DFT results

| Compound | Space group | Method | Shear modulus [GPa] | Young's modulus [GPa] |
|---|---|---|---|---|
| orthorhombic AlCdSbSe | Pca21 | r2SCAN+rVV10 | 22 | 58 |
| triclinic K2Fe2Si2O9 | P-1 | DFT (r2SCAN) | 24 | 58 |